First-principles data

According to RPBE//r2SCAN+rVV10, the reaction ZrCl4 → ZrCl3* + Cl* (dissociative adsorption) on bare α-quartz SiO2(0001), closed by siloxane bridges (1.44 nm² cell) (remark: r2SCAN+rVV10 missed its lab check on barriers; another bond may react more easily; may be largely strain) has an energy barrier in the reverse direction of -0.04 eV.
According to HSE06-D3(BJ)//r2SCAN+rVV10 with a CCSD(T) cluster correction, the etch step (*N)2SiF2 + H2O(g) → (*N)SiF2(OH) + *NH (H2O breaking the Si-N back bond; once the site has reacted with 1 HF; the site also has a dative bond to *NH2) on β-Si<sub>3</sub>N<sub>4</sub>(0001) with a mixed termination of 6.0 NH and 6.0 F per nm² (1.50 nm² cell) (remark: r2SCAN+rVV10 missed its lab check on barriers; a higher saddle may lie on the way; a lower path may exist; other bonds change too) has a back-reaction barrier of 1.98 eV.